Calculated properties

Ba2Au4Ge3As (P-4m2, tetragonal); r2SCAN; electrons per atom (filled shells, Ge 4p) 3.2; band centre from the Fermi level (filled shells, Ge 4p) -2.95 eV; electrons per atom (filled shells, As 4s) 1.9; band centre from the Fermi level (filled shells, As 4s) -10.85 eV; electrons per atom (filled shells, As 4p) 3.8; band centre from the Fermi level (filled shells, As 4p) -3.41 eV